Simulation summary

## NbReO6 (P21, No. 4)
HSE results
calculated band gap: 3.2 eV

## Cu3Se2S (Cmcm)
r²SCAN results
bulk modulus: 77 GPa

## NdCoOsSi2 (I-4m2, No. 119)
r²SCAN results
shear modulus: 99 GPa
Young's modulus: 243 GPa

## Be8(SeO5)(SeO4)7 (P1, No. 1)
r²SCAN results
density: 3.23 g/cm³
energy above competing phases: 49 meV/atom
cohesive energy: 4.30 eV/atom

## (H3O)8NiSn3(Cl2)Cl22·32H2O (P1, No. 1)
r²SCAN+rVV10 results
formation energy: -1.1 eV per atom

## Y17Fe6SbO36 (P1, No. 1)
r²SCANh results
formation energy: -3.3 eV per atom

## CaZr4O4 (P2/m, No. 10)
r²SCAN results
bulk modulus: 120 GPa

## La5AuTe4 (C2/m)
r²SCAN+rVV10 results
density: 7.03 g/cm³
energy above competing phases: 15 meV/atom
cohesive energy: 5.13 eV/atom
states at Fermi level: 0.62 per eV per atom